Within RPBE on rescaled r²SCAN geometries, an unsupported 1.1-nm-thick nanosheet with (100) faces, made of copper dialuminide (CuAl2) (I4/mcm, No. 140) (11-layer slab, Al-terminated on both sides, outermost Al–Al interlayer spacing 1.09 Å before relaxation, ordered Cl adlayer on the top surface at 3.5 atoms/nm²) (remark: this method missed its lab check on elements' work functions; partly reconstructed from the ideal cut) is found to have a (Φ_top + Φ_bottom)/2 of 4.75 eV.

an amidinate adlayer of MeC(NMe)2 on CoSi2(110) terminated by both Co and Si (1.62 nm² cell, Me-amd: N,N'-dimethylacetamidinate) was studied in rev-vdW-DF2, where its eΦ at an adsorbate coverage of 0.6 per nm² equals 4.18 eV, its mean Bader charge per adsorbate at 0.6 per nm² equals -0.63 e, its eΦ at an adsorbate coverage of 1.2 per nm² equals 3.52 eV, its mean Bader charge per adsorbate at 1.2 per nm² equals -0.67 e, its eΦ at an adsorbate coverage of 1.9 per nm² equals 3.03 eV and its mean Bader charge per adsorbate at 1.9 per nm² equals -0.70 e.